First-principles data

amorphous InGaZnO4, In atom (bonded to 5 O; to 6 O without the defect; 2.43 Å from the defect) at an O vacancy (charge +2; the missing O was bonded to 2 In, 1 Ga and 1 Zn; nearest metals Ga at 2.1 Å, In at 2.4 Å, Zn at 2.6 Å, In at 2.8 Å and Zn at 3.2 Å)
functional: r2SCAN
remark: such values missed their lab check, which had only other elements; a learned potential made the glass; includes a lasting rearrangement of the glass
¹¹⁵In quadrupole coupling C_Q (eQV_zz/h): 237 MHz
electric field gradient asymmetry parameter: 0.60